Calculated properties

| crystal | case | theory | remark | result |
|---|---|---|---|---|
| In-Ga-O in the amorphous phase (In:Ga at. ratio 1:5) | O atom (bonded to 1 In and 2 Ga at 1.84 to 2.40 Å), defect-free, melt-quenched sample 4 | DFT-r2SCAN | such values missed their lab check; a learned potential made the glass | quadrupole coupling C_Q of ¹⁷O 5.07 MHz; field-gradient asymmetry η 0.28 |
| Ga-Zn-O in the amorphous phase (Ga:Zn at. ratio 1:1) | O atom (bonded to 2 Ga and 1 Zn; 3.71 Å from the defect) at interstitial H (charge +1; as a hydroxyl; nearest metals Zn at 2.2 Å, Ga at 2.3 Å, Zn at 2.4 Å, Zn at 2.6 Å and Ga at 2.6 Å) | HSE06 on r2SCAN geometries | such values missed their lab check; a learned potential made the glass | quadrupole coupling C_Q of ¹⁷O 4.66 MHz |
| a-In–Ga–Zn–O with cation ratio In:Ga:Zn = 1:2:1 | O atom (neighbours Ga at 1.81 Å (which has 4 O), Zn at 1.87 Å (3 O), In at 2.08 Å (5 O); 2.71 Å from the defect) at an O vacancy (charge 0; the missing O was bonded to 1 In, 1 Ga and 1 Zn; nearest metals Ga at 1.7 Å, In at 1.8 Å, Zn at 1.9 Å, Ga at 3.7 Å and In at 4.0 Å) | DFT-r2SCAN | such values missed their lab check; a learned potential made the glass | quadrupole coupling C_Q of ¹⁷O 5.26 MHz; field-gradient asymmetry η 0.73 |
| In-Ga-O in the amorphous phase (In:Ga at. ratio 3:1) | O atom (bonded to 2 In and 2 Ga at 1.87 to 2.35 Å), defect-free, melt-quenched sample 6 | DFT-r2SCAN | such values missed their lab check; a learned potential made the glass | quadrupole coupling C_Q of ¹⁷O 3.28 MHz; field-gradient asymmetry η 0.45 |
| In-Zn-O in the amorphous phase (In:Zn at. ratio 1:5) | O atom (neighbours Zn at 1.91 Å (which has 4 O), Zn at 1.98 Å (5 O), Zn at 2.05 Å (5 O), In at 2.21 Å (6 O); 3.62 Å from the defect) at an O vacancy holding two H (charge 0; as two H on metals; the missing O was bonded to 2 In and 2 Zn; nearest metals Zn at 1.9 Å, In at 2.2 Å, In at 2.5 Å, Zn at 2.7 Å and Zn at 3.6 Å) | HSE06 on r2SCAN geometries | such values missed their lab check; a learned potential made the glass | quadrupole coupling C_Q of ¹⁷O -2.65 MHz; field-gradient asymmetry η 0.49 |
| low-density a-InGaZnO$_{4}$ model with ρ = 5.53 g·cm⁻³ | O atom (bonded to 2 Ga and 1 Zn; 3.20 Å from the defect) at an O vacancy with one H 2.5 Å away (charge -1; as H on metal; the missing O was bonded to 4 In; the metals nearest to the vacant site are In at 1.9 Å, In at 2.0 Å, In at 2.5 Å, In at 2.7 Å and Ga at 3.6 Å) | DFT-r2SCAN | such values missed their lab check; a learned potential made the glass; metals trap two of the electrons, and in HSE06 such forms are almost never as stable as charge +1; includes a lasting rearrangement of the glass | quadrupole coupling C_Q of ¹⁷O 4.79 MHz; field-gradient asymmetry η 0.55 |
| amorphous In-Zn oxide (In:Zn = 2:1) | O atom (bonded to 3 In and 1 Zn; 2.34 Å from the defect) at an O vacancy (charge 0; the missing O was bonded to 3 In and 1 Zn; nearest metals Zn at 1.8 Å, In at 1.8 Å, In at 2.5 Å, In at 2.7 Å and Zn at 3.8 Å) | DFT-r2SCAN | such values missed their lab check; a learned potential made the glass | quadrupole coupling C_Q of ¹⁷O -2.23 MHz; field-gradient asymmetry η 0.68 |
| a-In–Ga–Zn–O with cation ratio In:Ga:Zn = 3:1:1 | O atom (bonded to 4 In; 3.13 Å from the defect) at an O vacancy (charge 0; the missing O was bonded to 2 In and 1 Ga; nearest metals In at 1.4 Å, Ga at 1.8 Å, In at 2.9 Å, In at 3.3 Å and Zn at 3.5 Å) | HSE06 on r2SCAN geometries | such values missed their lab check; a learned potential made the glass; includes a lasting rearrangement of the glass | quadrupole coupling C_Q of ¹⁷O 2.50 MHz |
| amorphous In-Zn oxide (In:Zn = 5:1) | O atom (bonded to 4 In; 3.43 Å from the defect) at an O vacancy holding one H (charge -1; as H on metal; the missing O was bonded to 3 In; nearest metals In at 1.7 Å, In at 1.9 Å, In at 2.3 Å, Zn at 3.0 Å and In at 3.8 Å) | LAK on r2SCAN geometries | such values missed their lab check; a learned potential made the glass; it may ionize in a larger cell; metals trap two of the electrons, and in HSE06 such forms are almost never as stable as charge +1 | quadrupole coupling C_Q of ¹⁷O 1.61 MHz |
| amorphous Ga-Zn oxide (Ga:Zn = 5:1) | O atom (bonded to 2 Ga and 1 Zn; 3.73 Å from the defect) at interstitial H (charge +1; as a hydroxyl; nearest metals Ga at 2.4 Å, Ga at 2.5 Å, Ga at 2.5 Å, Zn at 3.0 Å and Ga at 3.1 Å) | DFT-r2SCAN | such values missed their lab check; a learned potential made the glass | quadrupole coupling C_Q of ¹⁷O 5.81 MHz; field-gradient asymmetry η 0.24 |
| In-Ga-O in the amorphous phase (In:Ga at. ratio 1:2) | O atom (bonded to 1 In and 2 Ga; 3.06 Å from the defect) at an O vacancy (charge 0; the missing O was bonded to 2 In and 1 Ga; nearest metals In at 1.6 Å, Ga at 1.8 Å, In at 2.7 Å, Ga at 3.0 Å and Ga at 3.3 Å) | LAK on r2SCAN geometries | such values missed their lab check; a learned potential made the glass | quadrupole coupling C_Q of ¹⁷O 4.17 MHz |
| amorphous Ga$_{2}$O$_{3}$ (a-Ga$_{2}$O$_{3}$) | O atom (bonded to 3 Ga; 2.84 Å from the defect) at an O vacancy (charge 0; the missing O was bonded to 3 Ga; nearest metals Ga at 1.7 Å, Ga at 1.7 Å, Ga at 2.1 Å, Ga at 3.1 Å and Ga at 3.2 Å) | HSE06 on r2SCAN geometries | such values missed their lab check; a learned potential made the glass | quadrupole coupling C_Q of ¹⁷O 6.47 MHz |
| a-In–Ga–Zn–O with cation ratio In:Ga:Zn = 10:1:1 | O atom (bonded to 2 In, 1 Ga and 1 Zn; 3.03 Å from the defect) at an O vacancy holding one H (charge -1; as H on metal; the missing O was bonded to 3 In and 1 Ga; nearest metals In at 1.8 Å, Ga at 1.9 Å, In at 2.4 Å, In at 2.8 Å and In at 3.4 Å) | LAK on r2SCAN geometries | such values missed their lab check; a learned potential made the glass; it may ionize in a larger cell; metals trap two of the electrons, and in HSE06 such forms are almost never as stable as charge +1 | quadrupole coupling C_Q of ¹⁷O 2.99 MHz |
| amorphous In-Zn oxide (In:Zn = 1:1) | O atom (bonded to 4 In; 3.55 Å from the defect) at an O vacancy (charge 0; the missing O was bonded to 2 In and 2 Zn; nearest metals In at 1.7 Å, In at 2.0 Å, Zn at 2.1 Å, Zn at 2.5 Å and In at 3.6 Å) | HSE06 on r2SCAN geometries | such values missed their lab check; a learned potential made the glass | quadrupole coupling C_Q of ¹⁷O -3.17 MHz |
| a-In–Ga–Zn–O with cation ratio In:Ga:Zn = 1:3:6 | O atom (bonded to 1 In, 1 Ga and 2 Zn; 2.92 Å from the defect) at an O vacancy holding one H (charge -1; as H on metal; the missing O was bonded to 1 Ga and 3 Zn; nearest metals Ga at 1.8 Å, Zn at 2.0 Å, Zn at 2.0 Å, Zn at 2.6 Å and In at 3.3 Å) | LAK on r2SCAN geometries | such values missed their lab check; a learned potential made the glass; it may ionize in a larger cell; metals trap two of the electrons, and in HSE06 such forms are almost never as stable as charge +1; the sign means little, as η is near 1 | quadrupole coupling C_Q of ¹⁷O 3.18 MHz |
| In-Zn-O in the amorphous phase (In:Zn at. ratio 1:3) | O atom (bonded to 4 Zn at 1.89 to 2.03 Å), defect-free, melt-quenched sample 5 | HSE06 on r2SCAN geometries | such values missed their lab check; a learned potential made the glass | quadrupole coupling C_Q of ¹⁷O 2.36 MHz |
| amorphous Ga-Zn oxide (Ga:Zn = 1:5) | O atom (bonded to 4 Zn; 3.70 Å from the defect) at interstitial H (charge -1; as a hydroxyl; nearest metals Zn at 2.3 Å, Zn at 2.3 Å, Zn at 2.4 Å, Zn at 2.4 Å and Zn at 2.5 Å) | HSE06 on r2SCAN geometries | such values missed their lab check; a learned potential made the glass; it may ionize in a larger cell; metals trap two of the electrons, and in HSE06 such forms are almost never as stable as charge +1; includes a lasting rearrangement of the glass | quadrupole coupling C_Q of ¹⁷O -3.65 MHz |
| In-Zn-O in the amorphous phase (In:Zn at. ratio 1:2) | O atom (bonded to 1 In and 3 Zn; 2.95 Å from the defect) at an O vacancy holding two H (charge 0; as two H on metals; the missing O was bonded to 2 In and 1 Zn; nearest metals Zn at 1.8 Å, In at 1.9 Å, In at 2.4 Å, In at 3.1 Å and Zn at 3.6 Å) | HSE06 on r2SCAN geometries | such values missed their lab check; a learned potential made the glass | quadrupole coupling C_Q of ¹⁷O 2.88 MHz |
| a-In–Ga–Zn–O with cation ratio In:Ga:Zn = 2:3:1 | O atom (bonded to 2 In and 1 Zn; to 3 In without the defect; 1.66 Å from the defect) at interstitial H (charge -1; as a hydroxyl; nearest metals Zn at 2.2 Å, In at 2.4 Å, In at 2.6 Å, In at 2.8 Å and Ga at 3.3 Å) | LAK on r2SCAN geometries | such values missed their lab check; a learned potential made the glass; metals trap two of the electrons, and in HSE06 such forms are almost never as stable as charge +1 | quadrupole coupling C_Q of ¹⁷O 4.09 MHz |
| a-In–Ga–Zn–O with cation ratio In:Ga:Zn = 5:1:6 | O atom (bonded to 4 Zn at 1.91 to 2.00 Å), defect-free, melt-quenched sample 7 | HSE06 on r2SCAN geometries | such values missed their lab check; a learned potential made the glass | quadrupole coupling C_Q of ¹⁷O -2.15 MHz |
| a-In–Ga–Zn–O with cation ratio In:Ga:Zn = 1:3:2 | O atom (bonded to 1 In, 1 Ga and 2 Zn; 3.72 Å from the defect) at interstitial H (charge -1; as a hydroxyl; nearest metals Zn at 2.6 Å, Zn at 2.7 Å, Ga at 2.7 Å, In at 2.8 Å and Ga at 2.9 Å) | HSE06 on r2SCAN geometries | such values missed their lab check; a learned potential made the glass; metals trap two of the electrons, and in HSE06 such forms are almost never as stable as charge +1 | quadrupole coupling C_Q of ¹⁷O 4.38 MHz |
| a-In–Ga–Zn–O with cation ratio In:Ga:Zn = 3:2:1 | O atom (bonded to 2 In and 1 Ga at 1.83 to 2.13 Å) (the lower in coupling of 2 such), defect-free, melt-quenched sample 5 | HSE06 on r2SCAN geometries | such values missed their lab check; a learned potential made the glass | quadrupole coupling C_Q of ¹⁷O 4.82 MHz |
| a-In–Ga–Zn–O with cation ratio In:Ga:Zn = 2:1:3 | O atom (bonded to 1 In, 1 Ga and 1 Zn; 2.69 Å from the defect) at interstitial H (charge -1; as H on metal; nearest metals Zn at 1.7 Å, Zn at 1.9 Å, Zn at 2.5 Å, Zn at 2.8 Å and Zn at 3.1 Å) | DFT-r2SCAN | such values missed their lab check; a learned potential made the glass; usually not the lowest form at this charge; includes a lasting rearrangement of the glass | quadrupole coupling C_Q of ¹⁷O 4.32 MHz; field-gradient asymmetry η 0.89 |
| amorphous In-Ga oxide (In:Ga = 2:1) | O atom (neighbours Ga at 1.88 Å (which has 5 O), In at 2.07 Å (5 O), In at 2.22 Å (6 O); 3.53 Å from the defect) at an O vacancy (charge +2; the missing O was bonded to 2 In and 1 Ga; nearest metals Ga at 2.6 Å, In at 2.6 Å, In at 2.8 Å, In at 3.2 Å and In at 3.4 Å) | HSE06 on r2SCAN geometries | such values missed their lab check; a learned potential made the glass; includes a lasting rearrangement of the glass | quadrupole coupling C_Q of ¹⁷O 5.07 MHz; field-gradient asymmetry η 0.49 |